compound & symmetry & system & method & remark & net p spin on the atom (in its PAW sphere) [electrons] \\
\hline
wurtzite AlN & No. 186 & (Ti$_{Al}$ + Y$_{Al}$) complex, charge 0, spin 1/2, about Cs symmetry, nucleus: N with 2 Al at 1.84 Å, 1 Ti at 2.01 Å and 1 Y at 2.16 Å, 2.01 Å from the atom with the most spin & HSE06 hybrid DFT & - & 0.007 \\
rutile SnO$_2$ & - & Ni$_{Sn}$, charge +1, spin 1/2, about C2v symmetry, nucleus: O with 1 Ni at 1.91 Å and 2 Sn at 2.09 to 2.11 Å, 2.66 Å from the atom with the most spin, mean of 4 alike & HSE06 hybrid DFT & - & 0.021 \\
alpha-quartz SiO$_2$ & - & (Ga$_{Si}$ + Mg$_{Si}$) complex, charge 0, spin 1/2, about C1 symmetry, nucleus: O with 1 O at 1.33 Å and 1 Si at 1.72 Å, 1.33 Å from the atom with the most spin & HSE06 hybrid DFT & - & 0.258 \\
wurtzite ZnO & P63mc & Ag on Zn's site next to a vacancy of Zn, charge +1, spin 1, about C1 symmetry, nucleus: O with 3 Zn at 2.02 to 2.03 Å, 3.65 Å from the atom with the most spin & HSE06 hybrid DFT & the ground state is unsure & 0.673 \\
β-Ga$_2$O$_3$ & - & (Be$_{Ga}$ + Fe$_{Ga}$) complex, charge -1, spin 5/2, on the Ga site with 4 O at a mean 1.84 Å and the Ga site with 6 O at a mean 2.00 Å, about C1 symmetry, nucleus: Be with 4 O at 1.65 to 1.81 Å, part of the defect, 3.17 Å from the atom with the most spin & HSE06 hybrid DFT & - & 0.003 \\
m-ZrO$_2$ & - & (Ge$_{Zr}$ + Nb$_{Zr}$) complex, charge 0, spin 1/2, about C1 symmetry, nucleus: O with 1 Nb at 2.07 Å and 2 Zr at 2.11 to 2.20 Å, 2.6 Å from the atom with the most spin & HSE06 hybrid DFT & this charge is never the stable one & 0.033 \\
MgO & Fm-3m & Ga on Mg's site next to Li on Mg's site, charge +1, spin 1/2, about Cs symmetry, nucleus: O with 5 Mg at 2.14 to 2.22 Å and 1 Li at 2.31 Å, with the most spin & HSE06 hybrid DFT & HSE06, which gave the structure, may spread the hole too far & 0.551 \\
rutile GeO$_2$ & - & Hg$_{Ge}$, charge 0, spin 1, about D2h symmetry, nucleus: O with 2 Ge at 1.84 to 1.87 Å and 1 Hg at 2.08 Å, 2.08 Å from the atom with the most spin, mean of 4 alike & HSE06 hybrid DFT & - & 0.205 \\